DFT results

1. vacancy-ordered double perovskite Rb2SnCl6 [Fm-3m], neutral Rb vacancy, 36-atom cell: DFT (PBEsol) average outward displacement of the defect's nearest neighbors 0.066 Å, displacement d<sub>max</sub> of the most displaced host atom 0.067 Å
2. rock-salt MnO [Fm-3m], neutral vacant O site, 32-atom cell: DFT (PBEsol) (remark: not the ground state) average outward displacement of the defect's nearest neighbors -0.086 Å, displacement d<sub>max</sub> of the most displaced host atom 0.086 Å